DFT results

Q: What does RPBE//r²SCAN+rVV10 give for the etch step (*Si)3SiH + HF(g) + H2O(g) → (*Si)2SiHF + *SiH + H2O(g) (HF breaking the Si-Si back bond, with H2O as the proton's relay) on Si(111), with one H on each top Si atom (1.15 nm² cell) (remark: not checked against measurements)?
A: The co-adsorption energy of both molecules before reaction (negative if bound) is -0.19 eV, the ΔE_rxn (separated reactants → separated products) is 0.17 eV, the ΔE_rxn (separated reactants → adsorbed products, before desorption) is 0.15 eV and the product desorption energy is 0.02 eV.

Task: estimate the r²SCAN ΔSCF on r²SCAN+rVV10 geometries result for a surface Ga atom (bonded to H and 3 O; 1.8 Å below the adsorbate-free surface's top heavy atom) beside reacted SiH4 (split into SiH3 (on O) and H (on Ga)) on bare a-InGaZnO₄ (coverage 0.86 per nm²) (remark: its lab check passed, but had no case like this; one small patch, and a learned potential made the glass; other products may be lower).
Answer: binding energy offset of the gallium 2p3/2 photoemission peak from the substrate's own peak 0.02 eV, ΔBE_initial(Ga 2p3/2) vs. substrate peak -0.12 eV and final-state term of ΔE_B(Ga 2p3/2) relative to the substrate peak 0.14 eV

Task: estimate the r²SCAN result for bcc Mo Σ5 (310)[001] symmetrical tilt grain boundary with O impurity (one solute atom per 0.78 nm²) (remark: this method missed its lab check).
Answer: solute trapping energy at the most stable trap site relative to an interstitial site in bulk Mo, negative if trapped -2.18 eV

Task: estimate the DD-RSH-CAM result for a substitutional Hf atom in Ge.
Answer: shortest Hf–Ge bond length, q = 0 2.64 Å, displacement of Hf from the lattice site in charge state 0 2.09 Å, shortest Hf–Ge bond length, q = -1 2.64 Å and displacement of Hf from the lattice site in charge state -1 2.18 Å

Q: What does ωB97M-V/SMD//B3LYP-D4 give for the fifth transition state in the aqueous cleavage of the Si-N bond of Si(NH2)2F-NHSiH3 (a cluster model of silicon nitride) by H2F3⁻ (3 further explicit waters, etchant at 1 mol/L, associative path; at this point: 2 H transfers)?
A: The Wiberg index of the scissile Si–N bond to the leaving group is 0.56, the central Si atomic charge (IAO) is 1.83 e and the IAO charge q(N) of the leaving atom is -1.09 e.

Task: estimate the ωB97M-V//ωB97X-D3(BJ) result for the gas-phase dissociation Ni(MeCp)⁻ → Ni + MeCp⁻ (remark: not checked against measurements; a ground state's spin is unsure).
Answer: energy change on dissociation at 0 K 1.80 eV

Q: What does r²SCAN+rVV10 give for the reaction SiH2Cl2(g) → SiHCl2* + H* (dissociative adsorption; SiHCl2 goes to the Ge atom and H to the Si atom) at the two atoms of one dimer (bare Si and bare Ge) on otherwise hydrogen-terminated Si(001) 2x1 surface (2.36 nm² cell)?
A: The Si-Ge bond length of the newly formed bond in the product is 2.36 Å and the H-Si bond length of the newly formed bond in the product is 1.49 Å.

Task: estimate the HSE result for a Si atom (bonded to 2 O at 1.62 to 1.65 Å, 1 Si at 2.37 Å and 1 Ge at 2.46 Å; 1.0 Å into the Si0.25Ge0.75 from the interface) in a stack of SiO2 on relaxed Si0.25Ge0.75(001) (remark: one small model of the interface; the alloy is an ordered stand-in).
Answer: net charge on Si from ground-state IAO population analysis 1.08 e